Computed values

Calculations on Rb$_3$Tl$_2$AgO$_2$S (P$\bar{4}$m2, no. 115) with MS0 (remark: doubtful: the cell and its end members may not have kept one structure) yield an energy of mixing from Rb5AgO2S and Tl5AgO2S in the P4/mmm structure of -13.08 meV/atom.